Simulation summary

At the rev-vdW-DF2 level, Al(iPr-amd)(C2H5) adsorbed on Al/Cu-terminated θ-CuAl2(101) (iPr-amd: N,N'-diisopropylacetamidinate) shows a shortest interfacial Al–Cu bond, adsorbate Al to surface Cu of 2.38 Å, a shortest aluminum-aluminum bond from adsorbate to surface of 2.94 Å, a shortest interfacial N–Al bond, adsorbate N to surface Al of 2.09 Å, a longest aluminum-carbon bond length in the adsorbate of 2.46 Å, a longest intra-adsorbate C-C bond length of 1.54 Å and a longest aluminum-nitrogen bond length in the adsorbate of 2.08 Å.
At the rev-vdW-DF2 level, Al(CH₃)ClI on Al/Cu-terminated η2-CuAl(001) (axis setting b < c < a) shows a shortest interfacial Al–Cu bond, adsorbate Al to surface Cu of 2.38 Å, a shortest aluminum-aluminum bond from adsorbate to surface of 3.04 Å, a shortest interfacial Cl–Al bond, adsorbate Cl to surface Al of 2.35 Å, a shortest interfacial I–Al bond, adsorbate I to surface Al of 2.76 Å, a d(Al–C) in the adsorbate of 1.96 Å and a d(C–H) in the adsorbate of 1.10 Å.